DFT results

According to DFT-r2SCAN, Y3GeSe2 (space group No. 71) has a colour CIELAB (L*) of 63, a colour CIELAB (a*) of 0.00, a colour CIELAB (b*) of 0.00 and a colour CIELAB (C*) of 0.00.
According to DFT-r2SCAN, Sc10Ge3As3 (space group No. 189) has a colour CIELAB (L*) of 72, a colour CIELAB (a*) of 2, a colour CIELAB (b*) of -1 and a colour CIELAB (C*) of 2.